formula, case, theory, remark, zero-point correction to the activation barrier [eV], zero-point vibrational contribution to the energy of reaction to the separated products [eV]
"otherwise clean Si(001)-2×1, strained by +1.5% in its plane", "reaction H* + H* → H2(g) (recombinative desorption) at neighbouring atoms of two dimers in one row (Si-H and Si-H), 2.44 nm² cell", r²SCAN+rVV10, a bare dimer is flat rather than buckled in some state; on this stretched face a flat dimer may be lower, -0.10, -0.16